According to r²SCAN, orthorhombic AlS (Pnnm) has a density of 2.06 g/cm³, an energy above competing phases of 44 meV/atom and a cohesive energy of 4.27 eV/atom.